Crystal & Case & Functional & Remark & Result \\
\hline
F/Si(100)-(2×1) with F-Si-Si-F dimers & etch step (*Si)2(*SiF)SiF + MeOH(g) → (*Si)2(*SiF)Si(OCH3) + HF(g) (MeOH replacing F), computational cell spanning 1.18 nm² in the surface plane & HSE06-D3(BJ)//r2SCAN+rVV10 with a ωB97M-V cluster correction & r2SCAN+rVV10 missed its lab check on barriers & barrier height ΔE‡ above the adsorbed pre-reaction complex 0.87 eV; ΔETS vs. isolated reactants 0.35 eV; activation energy of the reverse reaction starting from the adsorbed products 0.73 eV; overall activation energy (maximum energy rise from any state to any later state, desorption included) 0.87 eV \\
OH-terminated amorphous SiO2 (4.1 OH nm⁻²) & reaction O-[C5H13O2Si]* + Hf(NEtMe)4 → O-Hf(NEtMe)3* + [C5H13O2Si]NEtMe (Hf(NEtMe)4 = tetrakis(ethylmethylamido)hafnium) at a full inhibitor layer of trimethoxy(propyl)silane (bound by Si(nPr)(OMe)3 + H* → SiC5H13O2* + CH4O; 2.8 per nm²), less one molecule per cell,, cell footprint 1.45 nm² & ωB97M-V//r2SCAN+rVV10 & not checked against measurements; crowded by its periodic images; one patch of a glass that a learned potential made; the slab has a lower form & barrier height measured from the adsorbed state 2.09 eV \\
otherwise H-covered Si(001)-2×1, with its top two layers of Ge & reaction Cl* + H* → HCl(g) (recombinative desorption) at the two atoms of one dimer (Ge-Cl and Ge-H), cell cross-section 2.36 nm² parallel to the surface & rev-vdW-DF2//r2SCAN+rVV10 & r2SCAN+rVV10 missed its lab check on barriers & Ea 1.53 eV; reverse reaction barrier relative to the adsorbed product state 0.06 eV; overall activation energy, largest rise from any state to a later one, with desorption included 1.73 eV \\
Ge(100)-2×1:H, with a single H on every dimer atom & reaction Ge-H* + SiH4 → Ge-SiH3* + H2, cell footprint 1.28 nm² & HSE06-D3(BJ)//r2SCAN+rVV10 & r2SCAN+rVV10 missed its lab check on barriers; other bonds change too & barrier height measured from the adsorbed state 1.83 eV; saddle-point energy relative to the isolated reactants 1.51 eV \\